Simulation summary

| crystal | space group | case | functional | remark | result |
|---|---|---|---|---|---|
| (100) HfF4 | - | ligand transfer F* + HI → I* + HF, which hands I to a top Hf atom (originally bonded to 6 F), A = 1.52 nm² per surface cell | r2SCAN+rVV10 | - | interatomic I-Hf distance in the activated complex (bond made by the reaction) 3.01 Å; interatomic H-F distance in the activated complex (bond made by the reaction) 1.32 Å; H-I separation at the saddle point (bond broken in the reaction) 1.78 Å; F-Hf separation at the saddle point (bond broken in the reaction) 2.04 Å; lower bound on the imaginary frequency of the first-order saddle point 483 1/cm |
| second transition state in the aqueous cleavage of the Al-N bond of Al(NH2)2(NH3)-NHAl(NH2)2(NH3) (a cluster model of AlN) by H2O2 (keeping its O-O bond) | - | 3 further explicit waters, etchant at 1 mol/L, a path on which the metal first binds the new group; at this point: Al-N breaks | ωB97M-V/SMD//B3LYP-D4 | - | Al(central)–N(leaving) Wiberg index 0.11; IAO atomic charge at the Al centre 1.39 e; intrinsic atomic orbital (IAO) charge of the departing nitrogen -1.05 e |
| TiSi2 | Cmcm, orthorhombic | point defect Pd_Si, lowest-energy inequivalent site, rich limits bounded by the elemental phases or spontaneous vacancy formation, competing compounds not considered | PBEsol on r2SCAN geometries | not checked against measurements | dissolution energy of Pd from bulk Pd (Ti-rich) -1.54 eV; dissolution energy of Pd from bulk Pd (Si-rich) -0.54 eV |
| HfZrO4 | Pc, monoclinic | (F_O + Sr_Hf) complex, ferroelectric orthorhombic phase with alternating (001) planes of Hf and Zr, q = 0, S = 1/2, at the O site neighboring 2 Hf and 1 Zr at 2.11 Å on average, near-C1 symmetry | PBEsol on HSE06 geometries | this charge is never the stable one; the defect's images may have set the spin's place | total fluorine spin population 0.00 electrons; total hafnium spin population -0.02 electrons; total oxygen spin population 1.02 electrons; total strontium spin population 0.01 electrons; total zirconium spin population -0.01 electrons |
| amorphous In-Ga-Zn-O (In:Ga:Zn = 1:1:2) | - | O atom (of a hydroxyl; neighbours Zn at 1.90 Å (which has 4 O), Zn at 2.06 Å (4 O), In at 2.32 Å (6 O); H at 1.008 Å; 1.01 Å from the defect) at interstitial H (charge +1; as a hydroxyl; nearest metals Zn at 2.4 Å, Zn at 2.6 Å, Zn at 2.8 Å, Ga at 2.9 Å and In at 3.0 Å) | LAK on r2SCAN geometries | such values missed their lab check; a learned potential made the glass; includes a lasting rearrangement of the glass | C_Q (e²qQ/h) of ¹⁷O -3.99 MHz; asymmetry ηQ of the quadrupole coupling tensor 0.13 |
| amorphous In-Ga-Zn oxide (In:Ga:Zn = 5:1:6) | - | O atom (of a hydroxyl; neighbours In at 2.24 Å (which has 6 O), In at 2.28 Å (6 O), In at 2.34 Å (6 O); H at 0.996 Å; 1.0 Å from the defect) at interstitial H (charge +1; as a hydroxyl; nearest metals Zn at 2.4 Å, In at 2.5 Å, In at 2.6 Å, In at 2.7 Å and In at 3.0 Å) | r2SCAN ΔSCF | a learned potential made the glass; the structure isn't a minimum in HSE06; without the cell's charged background, about 0.2 eV higher per unit of positive charge | O 1s XPS binding energy shift vs. the mean over O atoms in the defect-free film 1.22 eV |
| monoclinic ZrO2 | P21/c | Al on Zr's site next to Al on Zr's site, charge -1, spin 1/2, about C1 symmetry, nucleus: Al with 4 O at 1.84 to 1.88 Å, part of the defect, 2.65 Å from the atom with the most spin | r2SCAN on HSE06 geometries | this charge is never the stable one | ²⁷Al quadrupolar coupling constant 9.76 MHz; N↑ − N↓ in the atom's Voronoi cell -0.006 electrons |
| rhombohedral perovskite LaAlO3 | - | (Mg_Al + H_i) complex, charge -2, atom: Mg with 6 O at 1.99 to 2.06 Å and 1 H at 2.09 Å, part of the defect | HSE06 ΔSCF on r2SCAN geometries | such values missed their lab check, which had only other elements; the frozen core may make Mg's shifts 10 to 20% too large | Mg 2p BE shift referenced to the magnesium-on-aluminum defect with charge -1 0.05 eV |
| the reaction Si2H6* → 2 SiH3* on Mo(321) precovered with 7.2 Cl per nm² | - | 1.11 nm² cell | RPBE//rev-vdW-DF2 | the layer rearranges into a higher form than its reference, and a lower one may exist; an adsorbed state may be short-lived; it may split as it lands; only an estimate, as no saddle converged; the reactant is unbound in this method, so this means little | barrier height from the adsorbed reactant to the transition state 0.23 eV |
| reaction Al(CH3)2Cl* → Al(CH3)Cl* + CH3* on Al-terminated θ-CuAl2(001) precovered with 3.8 (Cp) per nm² | - | lateral cell area: 1.83 nm² | harmonic transition-state theory on optB88-vdW//rev-vdW-DF2 | the same calculation in rev-vdW-DF2 missed its lab check on clean surfaces' barriers; the barrier may be far too high, as the path may not begin at the reactant's lowest pose; the layer rearranges into a higher form than its reference, and a lower one may exist; the search may have missed a lower arrangement of the layer; may be too fast, as any rise to the separated fragments isn't counted | log10 of the reactive sticking coefficient at 300 °C, neglecting site blocking by the layer -11.9 |
| gas-phase protolysis TaH3Cp2 + HCl → TaH3CpCl + CpH | - | - | PW6B95-D3(BJ)//ωB97X-D3(BJ) | the same calculation in ωB97M-V missed its lab check on transition metals' reaction enthalpies | ΔH of reaction at 298 K 76.1 kJ/mol |
| hydroxylated β-Ga2O3(010), with 5.8 terminal OH and 5.8 bridging OH per nm² | - | N atom (in C9H17N2Zr; bonded to 2 C and Zr, and to Ga of the surface) of the adsorbed product of the step O-H* + ZrCp(NMe2)3 → O-Zr(C5H5)(NMe2)2* + HNMe2, coverage 0.73 per nm² | PBEsol ΔSCF on r2SCAN+rVV10 geometries | not checked against measurements; the product may have lower forms | N 1s core-level binding-energy shift relative to N bonded to 2 C and Zr in gaseous ZrCp(NMe2)3, averaged over 3 such atoms 0.01 eV |
| amorphous In-Ga-Zn oxide (In:Ga:Zn = 2:3:1) | - | Zn atom (bonded to 4 O; 2.93 Å from the defect) at an O vacancy holding one H (charge -1; as H on metal; the missing O was bonded to 3 In; nearest metals In at 1.8 Å, In at 2.3 Å, In at 2.5 Å, Zn at 2.9 Å and Ga at 3.0 Å) | r²SCAN | such values missed their lab check; a learned potential made the glass; metals trap two of the electrons, and in HSE06 such forms are almost never as stable as charge +1 | ⁶⁷Zn NQCC (C_Q) 29.2 MHz; asymmetry ηQ of the quadrupole coupling tensor 0.89 |
| SiH3CH3 adsorbed on I-precovered (5.9 nm⁻²) Si-terminated Mo3Si(110) | - | lateral cell area: 1.35 nm² | optB88-vdW//rev-vdW-DF2 | a rough estimate, and no saddle; the path's top lies elsewhere | ΔE_pen of the molecule through the layer, relative to the free gas-phase molecule 1.27 eV |
| gaseous ZrCl3(OEt) | - | name: trichloro(ethoxo)zirconium | binary-encounter-Bethe (BEB) theory on G0W0 levels//ωB97X-D3(BJ) | not checked against measurements | total electron-impact ionization cross section at 12 eV 0.126 Å²; total electron-impact ionization cross section at 15 eV 2.70 Å²; total electron-impact ionization cross section at 20 eV 7.80 Å²; total electron-impact ionization cross section at 30 eV 14.7 Å²; total electron-impact ionization cross section at 50 eV 20.4 Å²; total electron-impact ionization cross section at 70 eV 21.5 Å² |
| As2Se3 | C2/m, monoclinic | point defect Cd_As, Wyckoff position 4i, 6-fold coordinated by Se, average bond length 2.68 Å | r2SCAN+rVV10 with HSE06 band edges | a further charge may be stable; this method missed its lab check | highest thermodynamically stable charge state 0.00 e; lowest stable net charge -1 e |